| Compound | Case | Theory | Remark | Result |
|---|---|---|---|---|
| Ru(0001) (clean surface) | ordered monolayer of the phosphonic acid C4H11O3P (R-PO(OH)2 → RPO3H* + ½ H2, R = butyl), 3.97 molecules per square nanometre, with 1 in the computational cell | rev-vdW-DF2 | this kind of calculation missed its lab check; such changes were mostly too negative | change in work function on coating -2.55 eV |
| bare α-Al$_{2}$O$_{3}$(0001) slab | ordered monolayer of the thiol C6H5F9S (R-SH → RS* + H*, R = 1H,1H,2H,2H-perfluorohexyl, H* on a surface anion), 3.41 molecules per square nanometre, with 2 in the computational cell | BEEF-vdW on rev-vdW-DF2 geometries | this kind of calculation missed its lab check; such changes were mostly too negative | change in work function on coating (the step in the vacuum level, with no band bending) 1.22 eV |
| bare W(110) | ordered monolayer of the carboxylic acid C12H24O3 (R-COOH → RCOO* + ½ H2, R = 11-hydroxyundecyl), 4.72 molecules per nm², 1 per cell | BEEF-vdW on rev-vdW-DF2 geometries | this kind of calculation missed its lab check; such changes were mostly too negative | change in work function on coating -1.67 eV |
| bare Mo(110) | ordered monolayer of the sulfonic acid C8H18O3S (R-SO3H → RSO3* + ½ H2, R = octyl), 4.09 molecules per nm², 2 per cell | BEEF-vdW on rev-vdW-DF2 geometries | this kind of calculation missed its lab check; such changes were mostly too negative | change in work function on coating -2.75 eV |
| bare monoclinic HfO2(001) | ordered monolayer of the thiol C10H5F17S (R-SH → RS* + H*, R = 1H,1H,2H,2H-perfluorodecyl, H* on a surface anion), 1.9 molecules per nm², 1 per cell | BEEF-vdW on rev-vdW-DF2 geometries | this kind of calculation missed its lab check; such changes were mostly too negative | change in work function on coating (the step in the vacuum level, with no band bending) -0.24 eV |
| bare (111)-oriented Cu$_{2}$O surface | ordered monolayer of the thiol C6HF5S (R-SH → RS* + H*, R = pentafluorophenyl, H* on a surface anion), 3.23 molecules per square nanometre, with 2 in the computational cell | BEEF-vdW on rev-vdW-DF2 geometries | this kind of calculation missed its lab check; such changes were mostly too negative; a non-stoichiometric surface may be more stable; the molecules pull a cation off the surface, and may etch it | change in work function on coating (the step in the vacuum level, with no band bending) 0.21 eV |
| Cu(111) (clean surface) | ordered monolayer of the carboxylic acid C7H6O2 (R-COOH → RCOO* + ½ H2, R = phenyl), 3.64 molecules per square nanometre, with 1 in the computational cell | r²SCAN+rVV10 on rev-vdW-DF2 geometries | this kind of calculation missed its lab check; such changes were mostly too negative | change in work function on coating -1.16 eV |
| clean anatase TiO$_{2}$(101) surface | ordered monolayer of the amine C18H39N (R-NH2 → RNH2*, R = octadecyl), 5.17 molecules per square nanometre, with 2 in the computational cell | optB88-vdW on rev-vdW-DF2 geometries | this kind of calculation missed its lab check; such changes were mostly too negative | change in work function on coating (the step in the vacuum level, with no band bending) -2.90 eV |
| bare monoclinic ZrO2(-111) | ordered monolayer of the thiol C4H10S (R-SH → RS* + H*, R = butyl, H* on a surface anion), 4.51 molecules per nm², 2 per cell | rev-vdW-DF2 | this kind of calculation missed its lab check; such changes were mostly too negative; protons moved, so the layer isn't quite the equation's product | change in work function on coating (the step in the vacuum level, with no band bending) -0.79 eV |
| α-SiO$_{2}$(0001) (quartz) bearing 9.7 geminal Si-OH groups per nm² | ordered monolayer of the silanetriol C11H24O3Si (O-H* + R-Si(OH)3 → O-Si(OH)2R* + H2O, R = undec-10-enyl), 3.25 molecules per square nanometre, with 2 in the computational cell | BEEF-vdW on rev-vdW-DF2 geometries | this kind of calculation missed its lab check; such changes were mostly too negative; the silanes aren't cross-linked; includes a rearrangement of the surface | change in work function on coating (the step in the vacuum level, with no band bending) -0.55 eV |
| unmodified WO$_{3}$(001) in the monoclinic phase | ordered monolayer of the carboxylic acid C7H6O2 (R-COOH → RCOO* + H*, R = phenyl, H* on a surface anion), 3.69 molecules per square nanometre, with 2 in the computational cell | BEEF-vdW on rev-vdW-DF2 geometries | this kind of calculation missed its lab check; such changes were mostly too negative; protons moved, so the layer isn't quite the equation's product | change in work function on coating (the step in the vacuum level, with no band bending) -2.34 eV |